First-principles data

SevenNet-l3i5 (machine-learned potential) gives Al2 Cd3 S5 Se1 (space group R3, No. 146) a bulk modulus of 38 GPa.
r²SCAN gives In1 Pt2 (space group P63/mmc, No. 194) (under an applied pressure of 15 GPa) a density of states within about 0.2 eV of the Fermi level of 0.249 states/eV per atom.